First-principles data

Calculations on a surface Hf atom (bonded to 6 O, and to O of the adsorbate; 2.3 Å below the adsorbate-free surface's top heavy atom; one of 2 alike) beside intact adsorbed acetone on OH-terminated amorphous HfO2 (6.7 OH nm⁻²) (θ = 0.84 nm⁻²) with r2SCAN on r2SCAN+rVV10 geometries (remark: one small patch, and a learned potential made the glass; a bond of the surface opens) yield a ground-state QTAIM charge of Hf of 2.67 e, a final-state partial charge on Hf from Bader analysis, including the charge of the core hole of 2.82 e and a range (max − min) of Hf 4f7/2 shifts over like atoms in the initial-state approximation of 0.28 eV.